Calculated properties

compound, system, theory, remark, result
ALD surface step RhCl(CO)2* + Si* → Rh(CO)2* + SiCl* on Rh(211) with 3.7 nm⁻² of preadsorbed Si, simulation cell of 1.07 nm² in the surface plane, harmonic transition-state theory on RPBE//rev-vdW-DF2, "a bond is so stretched that an adsorbate may be little more than its pieces; a ligand is bound by another atom than usual; an adsorbed state may be short-lived; it may split as it lands; may be too fast, as any rise to the separated fragments isn't counted", "log10 of the forward rate constant in s⁻¹ (200 °C, per site at unit coverages) 5.5; log10 of the forward rate constant in s⁻¹ (300 °C, per site at unit coverages) 6.8; log10 of the forward rate constant in s⁻¹ (400 °C, per site at unit coverages) 7.7"
"Ru–ring bond cleavage in adsorbed Ru(cyclo[C(CHCH3)CHCHCHCHCH]) on Ru(0001), giving Ru* and cyclo[C(CHCH3)CHCHCHCHCH]*", -, harmonic transition-state theory on optB88-vdW//rev-vdW-DF2, "the same calculation in rev-vdW-DF2 missed its lab check on barriers; an adsorbate's ring lies on the surface, and has nearly left its metal", log10 of the forward rate constant in s⁻¹ (200 °C) 8.7; log10 of the forward rate constant in s⁻¹ (300 °C) 9.3; log10 of the forward rate constant in s⁻¹ (400 °C) 9.8
the reaction Ir(EtCp)(chd)* → Ir(chd)* + (EtCp)* on Ir(211), "chd: 1,3-cyclohexadiene", harmonic transition-state theory on RPBE//rev-vdW-DF2, "an adsorbate's ring lies on the surface, and has nearly left its metal", log10 of the forward rate constant in s⁻¹ (200 °C) 12.2; log10 of the forward rate constant in s⁻¹ (300 °C) 12.3; log10 of the forward rate constant in s⁻¹ (400 °C) 12.4
reaction MoO(Cp)* → MoO* + (Cp)* on Mo(321), -, harmonic transition-state theory on RPBE//rev-vdW-DF2, "an adsorbate's ring lies on the surface, and has nearly left its metal", log10 of the forward rate constant in s⁻¹ (200 °C) 9.7; log10 of the forward rate constant in s⁻¹ (300 °C) 10.2; log10 of the forward rate constant in s⁻¹ (400 °C) 10.6
"I migration from CuI* onto adsorbed Al(CH3CH(CH2)CH3)2, leaving Al(CH3CH(CH2)CH3)2I* and Cu*, at the Al/Cu-terminated η2-CuAl(001) surface with axes b < c < a", -, harmonic transition-state theory on RPBE//rev-vdW-DF2, -, "log10 of the forward rate constant in s⁻¹ (200 °C, per site at unit coverages) 5.7; log10 of the forward rate constant in s⁻¹ (300 °C, per site at unit coverages) 7.0; log10 of the forward rate constant in s⁻¹ (400 °C, per site at unit coverages) 7.8; log10 of the backward rate constant in s⁻¹ (300 °C, per site at unit coverages) 10.2"
SiI3N(CH3)2* → SiI2N(CH3)2* + I* step on ZrSi2(021) with Si termination and axes c < a < b, -, harmonic transition-state theory on r2SCAN+rVV10//rev-vdW-DF2, the same calculation in rev-vdW-DF2 missed its lab check on barriers, "log10 of the forward rate constant in s⁻¹ (200 °C) 11.2; log10 of the forward rate constant in s⁻¹ (300 °C) 11.4; log10 of the forward rate constant in s⁻¹ (400 °C) 11.5; log10 of the backward rate constant in s⁻¹ (300 °C, per site at unit coverages) -4.2; log10 of the reaction probability per collision from the gas (300 °C) 0.0"